{"formula": "rutile (TiO₂)", "case": "point defect N_O", "xc": "DD-RSH-CAM", "remark": "an unsure finite-size correction; this method missed its lab check", "(+5/+4) level relative to the valence band maximum [eV]": 1.67, "(+5/+4) level's depth below the conduction band minimum [eV]": 2.41}
{"formula": "alpha-quartz SiO2", "sg": "P3221", "case": "Re on Si's site, net spin 1 μB at charge 0 and 2 μB at charge -1, in a metastable form at charge -1", "xc": "HSE06", "(0/-1) level relative to the valence band maximum [eV]": 5.84, "(0/-1) level's depth below the conduction band minimum [eV]": 1.98}
{"formula": "C", "sg": "Fd-3m", "case": "Ru on C's site, in its lowest form at each charge", "xc": "HSE06", "(+1/0) level relative to the valence band maximum [eV]": 0.07, "d(ET − EV)/dp, +1/0 level [meV/GPa]": -1, "linear pressure coefficient of E_CBM − ε(+1/0) [meV/GPa]": 6}
{"formula": "hexagonal CdSe", "case": "point defect Znᵢ", "xc": "HSE06 + a hydrogenic model with r2SCAN's band mass", "remark": "a lower state may be missing; the guest may have taken a host atom's site; spin-orbit coupling matters here, and is left out; this method missed its lab check", "(+2/+1) level relative to the valence band maximum [eV]": 1.52, "(+2/+1) level's depth below the conduction band minimum [eV]": 0.07}
{"formula": "α-SnO", "sg": "P4/nmm, #129", "case": "point defect Clᵢ", "xc": "DD-RSH-CAM + a hydrogenic model with r2SCAN's band mass", "remark": "an unsure finite-size correction; a lower state may be missing; the host's gap may be too wide; this method missed its lab check", "(+1/0) level relative to the valence band maximum [eV]": 0.49, "(+1/0) level's depth below the conduction band minimum [eV]": 0.01}
{"formula": "free-standing 2H-WSe₂ monolayer with an adsorbed C atom", "xc": "r2SCAN+rVV10 + SOC", "remark": "the same atoms are lower as another defect; such values missed their lab check", "(0/-1) level relative to the valence band maximum [eV]": 1.53, "(0/-1) level's depth below the conduction band minimum [eV]": -0.11, "ε(0/-1) − E_vac [eV]": -3.56}
{"formula": "substrate-free 1L 2H-MoS₂ containing an intralayer N interstitial", "xc": "dielectric-dependent range-separated hybrid r2SCAN", "remark": "the same atoms are lower as another defect; such values missed their lab check", "(+1/0) level relative to the valence band maximum [eV]": 0.41, "(+1/0) level's depth below the conduction band minimum [eV]": 2.34, "ε(+1/0) − E_vac [eV]": -6.25, "(0/-1) level relative to the valence band maximum [eV]": 1.96, "(0/-1) level's depth below the conduction band minimum [eV]": 0.79, "ε(0/-1) − E_vac [eV]": -4.70}
{"formula": "h-BN", "sg": "P6₃/mmc, #194", "case": "point defect Asᵢ", "xc": "r2SCAN+rVV10 with HSE06 band edges", "remark": "a lower state may be missing; a charge may not be stable; an unsure finite-size correction; the host's gap may be too narrow", "(+3/+2) level relative to the valence band maximum [eV]": 0.13, "(+3/+2) level's depth below the conduction band minimum [eV]": 5.39}